NaZnNi2O4 (space group C2/m) by r2SCAN → r2SCAN harmonic volumetric specific heat at 298 K 3.50 MJ/(m³·K)